NbMoCN (space group P3m1), neutral N-on-C antisite, 36-atom cell, from the pure elements / PET-MAD-S 1.6 (machine-learned potential) / E_f -0.77 eV
MoWSe4 (space group Pmmn), neutral antisite Se on the Mo sublattice (Se_Mo), 24-atom cell, from the pure elements / r2SCAN+D3(BJ) / E_f 5.57 eV
Si5GeN8 (space group Pm), neutral N vacancy (V_N) (site 2 of 8), 28-atom cell, from the pure elements / PET-OMat-S (machine-learned potential) / E_f 4.57 eV
Cu3Au-type ZnPt3, neutral antisite Pt on the Zn sublattice (Pt_Zn), 32-atom cell, Pt-rich / PET-MAD-S 1.6 (machine-learned potential) / E_f -0.06 eV
MoTaS2Se2 (space group P3m1), neutral antisite S on the Se sublattice (S_Se) (next to 3 Ta), 24-atom cell, from the pure elements / PBE+D3(BJ) / E_f -0.65 eV
Si (space group Cmcm), neutral interstitial H (H_i), under +1% of biaxial strain in the (11-20) plane, 32-atom cell, from the pure elements / GGA-PBEsol / E_f 1.28 eV
AlNbTiC (space group P-3m1), neutral Ti vacancy (V_Ti), 32-atom cell, from the pure elements / GGA-PBEsol (remark: doubtful: it includes the strain energy of another functional's geometry) / E_f 6.00 eV
PbSiGe2 (space group P-4m2), neutral interstitial O (O_i), 32-atom cell, from the pure elements / GGA-PBEsol / E_f -2.59 eV
MoWS2Te2 (space group P3m1), neutral W vacancy (V_W), 24-atom cell, from the pure elements / PBE+D3(BJ) / E_f 3.53 eV
In2AuSb2 (space group P-1), neutral antisite Sb on the Au sublattice (Sb_Au), 30-atom cell, from the pure elements / GGA-PBEsol / E_f 1.12 eV
TiNbCo4 (space group F-43m), neutral Ti vacancy, 24-atom cell, from the pure elements / SevenNet-l3i5 (machine-learned potential) / E_f 2.73 eV
SnHfSSe3 (space group P3m1), neutral antisite Se on the Sn sublattice (Se_Sn), 24-atom cell, from the pure elements / r2SCAN+D3(BJ) / E_f 2.23 eV
RbKMg2F6 (space group P4/mmm), neutral F vacancy (site 1 of 3), 30-atom cell, from the pure elements / SevenNet-0 (machine-learned potential) / E_f 5.28 eV
Hf8N5 (space group P-4m2), neutral N vacancy (V_N) (site 4 of 4), 26-atom cell, N-rich / GGA-PBEsol / E_f 3.44 eV
MoW3S4Se4 (space group Pmm2), neutral W vacancy (V_W) (site 1 of 3), 24-atom cell, from the pure elements / DFT-LDA (remark: doubtful: it includes the strain energy of another functional's geometry) / E_f 6.63 eV
GaS (space group R-3m), neutral Ga vacancy (V_Ga), under +2.4% of biaxial strain in the (0001) plane, 52-atom cell, S-rich / PET-OMat-S+D3(BJ) (machine-learned potential) / E_f 0.77 eV